CoNi3Cu4 in R3m; EAM (force field); elastic constant C44 59.23 GPa; Poisson's ratio (Hill average) 0.289; longitudinal speed of sound in a polycrystal 5.117 km/s; transverse speed of sound in a polycrystal 2.789 km/s; elastic Debye temperature 411.9 K
tetragonal Ba4CaZn in #123; PET-OMat-S (machine-learned potential); elastic constant C44 8.26 GPa; Poisson's ratio (Hill average) 0.245; longitudinal speed of sound in a polycrystal 2.349 km/s; transverse speed of sound in a polycrystal 1.365 km/s; elastic Debye temperature 122.1 K
Cd3Zn2S3Te2 in I-4m2; Stillinger-Weber (force field); elastic constant C44 36.88 GPa; Poisson's ratio (Hill average) 0.291; longitudinal speed of sound in a polycrystal 4.515 km/s; transverse speed of sound in a polycrystal 2.450 km/s; elastic Debye temperature 274.4 K
tetragonal CuHg2AlS4 in #82; PET-MAD-S 1.6 (machine-learned potential); elastic constant C44 32.19 GPa; Poisson's ratio (Hill average) 0.356; longitudinal speed of sound in a polycrystal 4.036 km/s; transverse speed of sound in a polycrystal 1.910 km/s; elastic Debye temperature 228.8 K
rhombohedral Mg3La2Zn3 in #160; PET-OMAD-S (machine-learned potential); elastic constant C44 15.89 GPa; Poisson's ratio (Hill average) 0.342; longitudinal speed of sound in a polycrystal 3.673 km/s; transverse speed of sound in a polycrystal 1.802 km/s; elastic Debye temperature 213.4 K
trigonal La3Te2S in #164; SevenNet-0 (machine-learned potential); elastic constant C44 33.14 GPa; Poisson's ratio (Hill average) 0.364; longitudinal speed of sound in a polycrystal 3.622 km/s; transverse speed of sound in a polycrystal 1.676 km/s; elastic Debye temperature 179.0 K
trigonal Cd2Hg4S5Te in #143; Stillinger-Weber (force field); elastic constant C44 23.96 GPa; highest zone-centre vibration of the computed cell 357.4 cm⁻¹; Poisson's ratio (Hill average) 0.311; longitudinal speed of sound in a polycrystal 3.737 km/s; transverse speed of sound in a polycrystal 1.957 km/s; elastic Debye temperature 219.2 K
hexagonal Co4Ni3 in #176; PET-OMat-S (machine-learned potential); elastic constant C44 77.67 GPa; Poisson's ratio (Hill average) 0.272; longitudinal speed of sound in a polycrystal 5.749 km/s; transverse speed of sound in a polycrystal 3.219 km/s; elastic Debye temperature 482.9 K
hexagonal Ta2Mn3Ni in #194; MACE-MPA-0 (machine-learned potential); elastic constant C44 68.43 GPa; highest zone-centre vibration of the computed cell 299.9 cm⁻¹; Poisson's ratio (Hill average) 0.346; longitudinal speed of sound in a polycrystal 5.066 km/s; transverse speed of sound in a polycrystal 2.459 km/s; elastic Debye temperature 349.9 K
rhombohedral Mg2Pb2SnS5 in #160; PET-OMat-S (machine-learned potential); elastic constant C44 41.13 GPa; Poisson's ratio (Hill average) 0.276; longitudinal speed of sound in a polycrystal 4.327 km/s; transverse speed of sound in a polycrystal 2.406 km/s; elastic Debye temperature 281.1 K
rhombohedral LaBiPbSnO6 in #146; PBEsol; elastic constant C44 29.96 GPa; highest zone-centre vibration of the computed cell 558.5 cm⁻¹; Poisson's ratio (Hill average) 0.348; longitudinal speed of sound in a polycrystal 3.779 km/s; transverse speed of sound in a polycrystal 1.822 km/s; elastic Debye temperature 244.3 K
tetragonal Zn2GeTe4 in #121; PET-OMAD-S (machine-learned potential); elastic constant C44 26.33 GPa; Poisson's ratio (Hill average) 0.247; longitudinal speed of sound in a polycrystal 3.084 km/s; transverse speed of sound in a polycrystal 1.787 km/s; elastic Debye temperature 190.8 K